Computed values

Al3Ti in I4/mmm, free-standing (112) slab, 1.83 nm thick,, D0_22 structure, 8 atomic layers thick by r²SCAN (remark: magnetic here, unlike the bulk, perhaps spuriously; functionals differ widely on its moments) => highest atom-resolved magnetic moment 0.50 Bohr magnetons, min. on-site moment μ_min (negative if antiparallel to μ_max) -0.03 Bohr magnetons, net magnetic moment per 32-atom cell (sum of atomic moments) 0.88 Bohr magnetons